First-principles data

crystal & case & functional & remark & r(Cl-Nb) [angstrom] & adsorbate–surface Cl–W bond length [angstrom] & Δz above the uppermost heavy atom of the adsorbate-free surface [angstrom] \\
\hline
bare W(110) & Cl atom (in Cl2Nb; bonded to Nb, and to W of the surface; one of 2 alike) of reacted NbCl5 (split into Cl2Nb (on W) and 3 × Cl (on W)), coverage 0.88 per nm² & r²SCAN+rVV10 & other products may be lower & 2.39 & 2.59 & 2.7 \\